First-principles data

3C-silicon carbide in F-43m, #216, W replacing Si (W_{Si}) by DFT (r2SCAN) → Bader charge of the W atom (defect charge +2) 2.00 e, Bader charge of the W atom (defect charge +1) 1.81 e, Bader charge of the W atom (defect charge 0) 1.58 e
aluminum arsenide (AlAs), W in an interstitial position (W_{i}) by DFT (r2SCAN) → Bader charge of the W atom (defect charge +3) 0.38 e, Bader charge of the W atom (defect charge +2) 0.04 e, Bader charge of the W atom (defect charge +1) -0.31 e, Bader charge of the W atom (defect charge 0) -0.66 e
hafnium oxide (HfO2) in P4_2/nmc, #137, W in an interstitial position (W_{i}) by DFT (r2SCAN) (remark: this charge state isn't settled) → Bader charge of the W atom (defect charge +6) 2.97 e, Bader charge of the W atom (defect charge +4) 2.32 e, Bader charge of the W atom (defect charge +2) 1.61 e
cubic aluminum phosphide, W in an interstitial position (W_{i}) by DFT (r2SCAN) → Bader charge of the W atom (defect charge +3) 0.58 e, Bader charge of the W atom (defect charge +2) 0.25 e, Bader charge of the W atom (defect charge +1) -0.04 e, Bader charge of the W atom (defect charge 0) -0.39 e
fluorite calcium fluoride, W replacing Ca (W_{Ca}) by DFT (r2SCAN) → Bader charge of the W atom (defect charge +4) 3.56 e, Bader charge of the W atom (defect charge +3) 3.16 e, Bader charge of the W atom (defect charge +2) 2.71 e, Bader charge of the W atom (defect charge +1) 2.18 e, Bader charge of the W atom (defect charge 0) 1.54 e
rhombohedral antimony telluride, W replacing Sb (W_{Sb}) by r2SCAN+rVV10 → Bader charge of the W atom (defect charge 0) 0.86 e
sinoite (disilicon dinitride oxide), W replacing Si (W_{Si}) by DFT (r2SCAN) → Bader charge of the W atom (defect charge +2) 2.74 e, Bader charge of the W atom (defect charge +1) 2.46 e, Bader charge of the W atom (defect charge 0) 2.14 e, Bader charge of the W atom (defect charge -1) 2.00 e
Pb2ZrTiO6 in R3m, W on Zr's site by DFT (r2SCAN) → Bader charge of the W atom (defect charge +2) 3.11 e, Bader charge of the W atom (defect charge +1) 2.85 e
FeSi-type ruthenium monosilicide in P2_13, #198, W in an interstitial position (W_{i}) by DFT (r2SCAN) (remark: may be far off, from a poor partition) → Bader charge of the W atom (defect charge +4) 0.42 e, Bader charge of the W atom (defect charge +2) 0.55 e
alpha-gallium oxide, W replacing Ga (W_{Ga}) by DFT (r2SCAN) → Bader charge of the W atom (defect charge +3) 3.17 e, Bader charge of the W atom (defect charge +2) 2.83 e, Bader charge of the W atom (defect charge +1) 2.44 e, Bader charge of the W atom (defect charge 0) 1.97 e
zirconia (ZrO2) in P4_2/nmc, #137, W in an interstitial position (W_{i}) by DFT (r2SCAN) (remark: this charge state isn't settled) → Bader charge of the W atom (defect charge +6) 2.96 e, Bader charge of the W atom (defect charge +5) 2.64 e, Bader charge of the W atom (defect charge +4) 2.35 e, Bader charge of the W atom (defect charge +2) 1.70 e
zinc-blende cadmium sulfide in F-43m, #216, W replacing Cd (W_{Cd}) by DFT (r2SCAN) (remark: this charge state isn't settled) → Bader charge of the W atom (defect charge +1) 1.47 e
InAl7N8 in Cm, interstitial W, an ordered alloy by DFT (r2SCAN) (remark: this charge state isn't settled) → Bader charge of the W atom (defect charge +4) 1.64 e, Bader charge of the W atom (defect charge +3) 1.36 e
tetragonal BaTiO3 in P4mm, W on Ti's site by DFT (r2SCAN) (remark: the perfect host is probably unstable at 0 K) → Bader charge of the W atom (defect charge +2) 3.10 e
ceria (CeO2) in Fm-3m, W on Ce's site by DFT (r2SCAN) (remark: this charge state isn't settled) → Bader charge of the W atom (defect charge +3) 3.09 e
rutile SnO2 in P42/mnm, interstitial W by DFT (r2SCAN) (remark: the guest may have taken a host atom's site) → Bader charge of the W atom (defect charge +6) 3.11 e
α-alumina, W replacing Al (W_{Al}) by DFT (r2SCAN) (remark: this charge state isn't settled) → Bader charge of the W atom (defect charge -4) -0.57 e
ordered Ge0.25Si0.75 in P-4m2, #115, W replacing Ge (W_{Ge}), an ordered alloy by DFT (r2SCAN) (remark: may be far off, from a poor partition) → Bader charge of the W atom (defect charge 0) 0.20 e, Bader charge of the W atom (defect charge -1) 0.13 e
LiNbO3-type lithium tantalate, W in an interstitial position (W_{i}) by DFT (r2SCAN) (remark: the guest may have taken a host atom's site) → Bader charge of the W atom (defect charge +6) 3.17 e, Bader charge of the W atom (defect charge +5) 2.83 e, Bader charge of the W atom (defect charge +4) 2.47 e, Bader charge of the W atom (defect charge +3) 2.11 e, Bader charge of the W atom (defect charge +2) 1.88 e
zirconium silicate (ZrSiO4) in I4_1/amd, #141, W in an interstitial position (W_{i}) by DFT (r2SCAN) (remark: this charge state isn't settled) → Bader charge of the W atom (defect charge +3) 1.97 e
ordered Ga0.125Al0.875N in Cm, #8, W in an interstitial position (W_{i}), an ordered alloy by DFT (r2SCAN) → Bader charge of the W atom (defect charge +5) 2.12 e, Bader charge of the W atom (defect charge +4) 1.75 e, Bader charge of the W atom (defect charge +1) 0.63 e, Bader charge of the W atom (defect charge 0) 0.03 e, Bader charge of the W atom (defect charge -1) 0.18 e, Bader charge of the W atom (defect charge -2) 0.03 e
2H-molybdenum disulfide, W in an interstitial position (W_{i}) by r2SCAN+rVV10 (remark: this charge state isn't settled) → Bader charge of the W atom (defect charge +2) 1.42 e, Bader charge of the W atom (defect charge +1) 1.32 e, Bader charge of the W atom (defect charge 0) 1.20 e, Bader charge of the W atom (defect charge -1) 1.17 e